{"formula": "CH₃OH* decomposition into CH₃* and OH* on the Mo(110) surface carrying 2.3 acac groups per nm²", "case": "1.75 nm² cell, acac: acetylacetonate", "xc": "harmonic transition-state theory on optB88-vdW//rev-vdW-DF2", "remark": "the same calculation in rev-vdW-DF2 missed its lab check on clean surfaces' barriers; the layer has a lower arrangement that the search missed; the barrier may be too low, as DFT didn't follow the whole path", "log10 of the forward rate constant in s⁻¹ (200 °C)": 3.2, "log10 of the forward rate constant in s⁻¹ (300 °C)": 5.2, "log10 of the forward rate constant in s⁻¹ (400 °C)": 6.6, "log10 of the reaction probability per collision from the gas (300 °C, if the layer doesn't block it)": -5.1}
{"formula": "attack by H₂O₂, with retention of its O–O bond, that ruptures the Ga–O bond of a Ga(OH)F(H₂O)-OGa(OH)₂(H₂O) cluster representing Ga₂O₃ in aqueous medium", "case": "plus 3 explicit H2O, etchant conc. 1 M, route beginning with attachment of the incoming group to the metal", "xc": "ωB97M-V/SMD//B3LYP-D4", "remark": "this method missed its lab check; the change with temperature is unreliable; the metal has fewer neighbors than in many solids, so may react far more easily than its film; the metal may hold too few waters; ωB97M-V's barriers on metals are below measured ones; forms with a further bridge, which can be much lower, were left out", "Gibbs energy barrier at 80 °C (largest rise from the reactants or any minimum reached first) [kJ/mol]": 41.4, "log10 of the Eyring rate per bond in s⁻¹ (80 °C, 1 mol/L of etchant)": 6.7}
{"formula": "NH₃-assisted Si(NH₂)F₂-NHSiH₃ + H2O reaction (aqueous Si–N cleavage, silicon nitride cluster model)", "case": "1 M etchant, 3 more waters treated explicitly, associative channel", "xc": "PBE0-D3(BJ)/SMD//B3LYP-D4", "remark": "this method missed its lab check; the change with temperature is unreliable; ωB97M-V's Si-N barriers are far below those from measured etch rates", "log10 of the Eyring rate per bond in s⁻¹ (80 °C, 1 mol/L of etchant)": 5.1}
{"formula": "Ru diffusion along the Σ7 (321)[-111] symmetric tilt grain boundary in fcc Ir", "xc": "RPBE", "remark": "the same calculation in r2SCAN missed its lab check; not relaxed in its magnetic state", "segregation energy from its most stable site in bulk Ir (negative if bound) [eV]": -0.02}
{"formula": "OH-terminated α-cristobalite SiO₂(101) with 4.9 OH nm⁻² as single silanols", "case": "reaction O-H* + BCl3 + H2O → O-BCl2* + HCl + H2O (first ligand exchange), 1.63 nm² supercell", "xc": "HSE06-D3(BJ)//r2SCAN+rVV10 with a CCSD(T) cluster correction", "remark": "r2SCAN+rVV10 missed its lab check on barriers", "activation barrier (from an intermediate) [eV]": 0.52, "transition-state energy (relative to the separated reactants) [eV]": -1.29, "reverse barrier (from an intermediate) [eV]": 0.47, "overall barrier (largest rise from any state to a later one, desorption included) [eV]": 1.07}
{"formula": "Ru replacing Ti at the bilayer graphene/C54 TiSi₂(001) coincidence interface", "case": "most stable site, one solute atom per 0.59 nm², matched at 1:4 surface cells, rotated by 0.1°, graphene strained by -2.8% and -3.4%, with a the shortest axis and c the longest", "xc": "r2SCAN+rVV10", "remark": "an idealized interface, with no sites tried inside the graphene", "shortest Ru-Si distance from the solute [Å]": 2.34, "shortest Ru-Ti distance from the solute [Å]": 3.01, "Bader charge of the Ru solute [e]": -1.00, "Voronoi volume of the Ru solute [Å³]": 15.3}
{"formula": "zircon-type HfSiO₄", "case": "P substitutional on Si paired with a N substitutional on O, charge +1, spin 1/2, about Cs symmetry, nucleus: Hf with 7 O at 2.11 to 2.42 Å and 1 N at 2.32 Å, 2.32 Å from the atom with the most spin", "xc": "PBEsol on HSE06 geometries", "net spin on the atom (in its Voronoi cell) [electrons]": -0.010}
{"formula": "AlN(0001), with three F for every four top Al atoms, after adsorbing 4.0 HF per nm²", "case": "reaction HF(g) → HF(surface, split or whole), 1.00 nm² cell", "xc": "r2SCAN+rVV10", "remark": "not checked against measurements; a rebuilt layer, which a real surface needn't reach; the polar slab has an unscreened field", "mean reaction energy (from zero up to this coverage) [eV]": -2.33, "mean reaction energy (from 2.0 per nm² up to this coverage) [eV]": -2.50}
{"formula": "monoclinic HfO₂", "sg": "P2₁/c", "case": "Os substitutional on Hf, charge -2, atom: Hf with 7 O at 1.96 to 2.27 Å, 3.9 Å from the defect", "xc": "r2SCAN meta-GGA", "Bader charge of Hf (ground state) [e]": 2.60, "change in the Bader charge of Hf (from the perfect crystal) [e]": -0.05}
{"formula": "Ge(110), with one H on each top Ge atom", "case": "etch step (*Ge)(*GeH)2GeCl + Cl2(g) → (*GeH)2GeCl2 + *GeCl (Cl2 breaking the Ge-Ge back bond), 1.36 nm² cell", "xc": "ωB97M-V//r2SCAN+rVV10", "remark": "not checked against measurements", "reaction energy (from the separated reactants to the product) [eV]": -2.13}
{"formula": "atomic Si adsorbed on Co/Si-terminated CoSi2(110)", "xc": "rev-vdW-DF2", "net Bader charge on the adsorbate [e]": 0.28, "work function change on adsorption (one adsorbate per 1.21 nm²) [eV]": 0.02, "highest harmonic wavenumber of the adsorbate [cm-1]": 312}
{"formula": "Zn2SnO4 (P4122) with W on 6.25% of the Zn sites (1.5×10²¹ cm⁻³)", "case": "periodic array of neutral dopants, site beside 6 O, at the undoped r2SCAN lattice, site symmetry 2, no spin-orbit coupling", "xc": "TASK on r2SCAN geometries", "remark": "not checked against measurements", "Fermi level above the conduction band edge [eV]": 1.247}
{"formula": "HCN adsorbed on a silicon-terminated NbSi₂(101̄2) slab precovered with 2.0 nitrogen atoms per nm²", "case": "surface cell area 1.53 nm²", "xc": "rev-vdW-DF2", "remark": "the surface itself rearranges; the search may have missed a lower arrangement of the layer", "shortest bond from adsorbate C to surface Si [Å]": 1.87, "shortest bond from adsorbate C to surface Nb [Å]": 2.36, "shortest bond from adsorbate N to surface Si [Å]": 1.81, "shortest bond from adsorbate N to surface Nb [Å]": 2.27, "C-H bond length within the adsorbate [Å]": 1.10, "C-N bond length within the adsorbate [Å]": 1.41}
{"formula": "hydroxylated m-ZrO₂(1̄11) with 2.3 terminal OH, 2.3 bridging OH and 2.3 H₂O per nm²", "case": "surface O atom (bonded to H and Zr, and to Ga of the adsorbate; level with the adsorbate-free surface's top heavy atom; one of 2 alike) beside the adsorbed product of the step O-H* + GaMe3 → O-GaMe2* + CH4, adsorbed at an areal density of 0.75/nm²", "xc": "r2SCAN ΔSCF on r2SCAN+rVV10 geometries", "remark": "its lab check passed, but had no case like this; the product may have lower forms", "core-level O 1s binding energy (from the vacuum level of the adsorbate-free surface, calibrated to one measured line) [eV]": 536.26, "core-level O 1s binding-energy shift (relative to the substrate's own line) [eV]": 1.76, "initial-state part of the O 1s shift (relative to the substrate's own line) [eV]": 0.46, "final-state (screening) part of the O 1s shift (relative to the substrate's own line) [eV]": 1.30}
{"formula": "4H-SiC", "sg": "P63mc", "case": "Mg on Si's site next to interstitial C, 4H polytype, charge -1, spin 1/2, on the quasi-cubic site of Si, about Cs symmetry, nucleus: Si with 5 C at 1.85 to 1.95 Å, 1.95 Å from the atom with the most spin", "xc": "HSE06 hybrid DFT", "remark": "the isotropic part lacks core polarization", "principal ²⁹Si hyperfine value (smallest in size) [MHz]": 31.2, "principal ²⁹Si hyperfine value (middle in size) [MHz]": 36.2, "principal ²⁹Si hyperfine value (largest in size) [MHz]": 39.6}
{"formula": "gaseous OsOCl4", "case": "name: tetrachlorooxoosmium", "xc": "G0W0@ωB97X-D3(BJ)//ωB97X-D3(BJ)", "remark": "not checked against measurements", "binding energy of occupied level 13 (counted from the highest, with levels of like energy grouped) [eV]": 26.1, "binding energy of occupied level 14 (counted from the highest, with levels of like energy grouped) [eV]": 31.6}
{"formula": "wurtzite GaN", "sg": "P6₃mc", "case": "Sn substitutional on Ga paired with a Cd substitutional on Ga, charge +1, spin 1/2, about Cs symmetry, nucleus: Ga with 4 N at 1.92 to 1.98 Å, 5.2 Å from the atom with the most spin, mean of 2 alike", "xc": "HSE06 hybrid DFT", "remark": "the isotropic part lacks core polarization", "isotropic ⁶⁹Ga hyperfine coupling a [MHz]": -14.1, "axial ⁶⁹Ga hyperfine coupling b (A∥ = a + 2b) [MHz]": 2.48}
{"formula": "adsorbate-free Rh (111) facet", "case": "Cl atom (bonded to W) of intact adsorbed WOCl4, adsorbed at an areal density of 1.01/nm²", "xc": "r2SCAN ΔSCF on r2SCAN+rVV10 geometries", "remark": "its lab check passed, but had no case like this; partly dissociated, with a bond stretched by over 18%; at best metastable, as a reacted form is lower; a charge-transfer final state, so the main line may lie higher", "core-level Cl 2p3/2 binding energy (from the Fermi level, calibrated to one measured line) [eV]": 197.99}
{"formula": "gaseous SnMe(OMe)2", "case": "name: dimethoxo(methyl)tin", "xc": "binary-encounter-Bethe (BEB) theory on G0W0 levels//ωB97X-D3(BJ)", "remark": "not checked against measurements", "total electron-impact ionization cross section at 70 eV [Å²]": 17.2, "total electron-impact ionization cross section at 100 eV [Å²]": 16.8, "total electron-impact ionization cross section at 200 eV [Å²]": 13.4, "total electron-impact ionization cross section at 500 eV [Å²]": 7.87, "total electron-impact ionization cross section at 1000 eV [Å²]": 4.77}
{"formula": "polar orthorhombic Hf₀.₅Zr₀.₅O₂ (space group Pca2₁)", "case": "epitaxially strained to the (101) plane of the polar phase at -3% biaxial strain, in its own lowest-energy orientation, single Hf₁₆Zr₁₆O₆₄ SQS", "xc": "HSE06 on r2SCAN+rVV10 geometries", "remark": "not checked against measurements", "theoretical band gap [eV]": 5.77}
{"formula": "Si(100)-(2×1), with one F on each dimer atom", "case": "Si atom (in H8NSi3; bonded to 2 H and N, and to F of the surface) of reacted trisilylamine (split into FH8NSi3 (with F from the slab, with no bond to the surface) and H (on Si)), coverage 0.85 per nm²", "xc": "HSE06 ΔSCF on r2SCAN+rVV10 geometries", "remark": "its lab check passed, but had no case like this; other products may be lower", "core-level Si 2p3/2 binding energy (from the vacuum level of the adsorbate-free surface, calibrated to one measured line) [eV]": 107.76, "core-level Si 2p3/2 binding-energy shift (relative to the substrate's own line) [eV]": 2.04}
{"formula": "H transfer from adsorbed HCOOH to the surface, leaving adsorbed HCOO, on Ru(0001) already bearing 1.9 MeCp ligands per square nanometer", "case": "surface cell area 1.59 nm²", "xc": "RPBE//rev-vdW-DF2", "remark": "the clean surface's cell may differ in width", "energy of the transition state less that on the clean surface, both relative to the gas [eV]": -0.04}
{"formula": "[WCl(OH)₄(H₂O)]⁻ in aqueous solution", "case": "triplet state, octahedral geometry", "xc": "B3LYP-D4/C-PCM with no outer waters", "O-H bond length of the most positive H [Å]": 0.972, "zero-point energy [kJ/mol]": 202.8, "coordination number of W": 6}
{"formula": "a-InGaZnO (In:Ga:Zn = 4:1:1)", "case": "O atom (neighbours Ga at 1.87 Å (which has 4 O), Ga at 1.98 Å (4 O), Zn at 2.05 Å (3 O), In at 2.18 Å (5 O); 2.54 Å from the defect) at an O vacancy (charge 0; the missing O was bonded to 2 In, 1 Ga and 1 Zn; nearest metals Zn at 1.7 Å, Ga at 1.7 Å, In at 2.4 Å, In at 2.4 Å and Ga at 3.3 Å), convolved with a 1 eV broadening function, energies calibrated on the observed peak of ZnO", "xc": "r2SCAN with a full core hole", "remark": "not checked against measurements; a learned potential made the glass", "peak cross-section of the O K-edge absorption (1st of 3 peaks) [Mb]": 1.04, "peak cross-section of the O K-edge absorption (2nd of 3 peaks) [Mb]": 1.07, "peak cross-section of the O K-edge absorption (3rd of 3 peaks) [Mb]": 0.36}
{"formula": "additional rhenium atom in the amorphous Ta₇₅Si₂₅ matrix", "case": "relaxed from the largest voids, site-averaged", "xc": "PBEsol on r2SCAN geometries", "remark": "not checked against measurements; a learned potential made the glass", "solution energy (against bulk Re) [eV]": 1.09}
{"formula": "aqueous-phase Ge-O bond scission by H₃PO₄ in the SiGe oxide model cluster Ge(OH)₃-OSiH₃", "case": "1 M etchant, 4 more waters treated explicitly, associative channel", "xc": "ωB97M-V/C-PCM//B3LYP-D4", "remark": "this method missed its lab check; the change with temperature is unreliable", "log10 of the Eyring rate per bond in s⁻¹ (80 °C, 1 mol/L of etchant)": 3.3, "log10 of the Eyring rate per bond in s⁻¹ (160 °C, 1 mol/L of etchant)": 2.9}
{"formula": "atomic Si adsorbed on Al/Cu-terminated θ-CuAl2(101)", "xc": "optB88-vdW//rev-vdW-DF2", "remark": "the same calculation in rev-vdW-DF2 missed its lab check", "formation energy (against SiH4(g) and H2(g)) [eV]": 0.11}
{"formula": "ordered In₀.₂₅Al₀.₇₅As", "sg": "P4̄3m", "case": "Cr substitutional on Al, ordered phase of the alloy", "xc": "HSE06 hybrid DFT", "remark": "a charge may not be stable; this method missed its lab check", "highest stable charge [e]": 1, "lowest stable charge [e]": -2}
{"formula": "amorphous gallium zinc oxide with an atomic Ga:Zn ratio of 1:1", "case": "O atom (bonded to 1 Ga and 3 Zn; 3.09 Å from the defect) at an O vacancy holding one H (charge +1; as H on metal; the missing O was bonded to 2 Ga and 1 Zn; nearest metals Ga at 1.8 Å, Ga at 1.9 Å, Zn at 2.6 Å, Zn at 2.9 Å and Ga at 3.3 Å)", "xc": "HSE06 on r2SCAN geometries", "remark": "such values missed their lab check; a learned potential made the glass", "quadrupole coupling C_Q of ¹⁷O [MHz]": 2.13}
{"formula": "SiH₂I₂* scission to SiH₂I* + I* over Ni-terminated δ-phase Ni₂Si (100) (lattice axes b < a < c) carrying 2.9 preadsorbed PF₃ per nm²", "case": "surface cell area 1.05 nm²", "xc": "harmonic transition-state theory on rev-vdW-DF2", "remark": "this method missed its lab check on clean surfaces' barriers; the layer rearranges into a higher form than its reference, and a lower one may exist; a pose with a barely broken bond is lower; an adsorbate has partly split; an adsorbed state may be short-lived; it may split as it lands", "log10 of the forward rate constant in s⁻¹ (200 °C)": 9.0, "log10 of the forward rate constant in s⁻¹ (300 °C)": 9.6, "log10 of the forward rate constant in s⁻¹ (400 °C)": 10.0}
{"formula": "α-AlF3(01-12) at its sixfold site", "case": "reaction Al* + 3 F* + 3 HNMe2(g) → Al vacancy + Al(NMe2)3(g) + 3 HF(g) at a top Al atom (originally bonded to 6 F), 1.92 nm² cell", "xc": "RPBE//r2SCAN+rVV10", "remark": "r2SCAN+rVV10 missed its lab check on which materials etch", "overall reaction energy per atom removed [eV]": 6.71}
{"formula": "interstitial O near the interface of amorphous Al2O3 on amorphous In3GaZn2O8", "case": "2.2 Å into the amorphous Al2O3 from interface 1, bonded to 1 Al + 1 In + 1 O at charge +2, bonded to 2 Al + 1 In at charge -2, Fermi level at the VBM of amorphous In3GaZn2O8, against O2 molecules", "xc": "HISS", "remark": "one site in one model; not checked against measurements", "formation energy (charge +2) [eV]": -0.70, "formation energy (charge +1) [eV]": -0.25, "formation energy (charge 0) [eV]": 1.37}